Computed values

Task: estimate the DFT-HSE06 result for Be at the Si position paired with Ga at the Si position (Be$_\text{Si}$–Ga$_\text{Si}$) in 4H-silicon carbide (4H polytype, charge 0, spin 1/2, on the hexagonal site of Si and the hexagonal site of Si, about C1 symmetry, nucleus: Si with 4 C at 1.85 to 1.91 Å, 1.85 Å from the atom with the most spin) (remark: not fully relaxed; probably depends on the cell's size).
Answer: Voronoi spin population of the atom 0.002 electrons, site-projected net spin of s character (PAW sphere) -0.002 electrons, PAW-sphere p spin population of the atom -0.001 electrons and d-projected spin magnetization within the atom's PAW sphere 0.005 electrons

Task: estimate the DFT-r2SCAN result for an In atom (bonded to 5 O; 3.52 Å from the defect) at interstitial H (charge -1; as a hydroxyl; nearest metals In at 2.5 Å, In at 2.7 Å, In at 2.9 Å, In at 2.9 Å and In at 3.1 Å) in a-In$_2$O$_3$ (remark: such values missed their lab check, which had only other elements; a learned potential made the glass; the structure isn't a minimum in HSE06; it may ionize in a larger cell; metals trap two of the electrons, and in HSE06 such forms are almost never as stable as charge +1).
Answer: C_Q(¹¹⁵In) -159 MHz and quadrupole asymmetry parameter η 0.41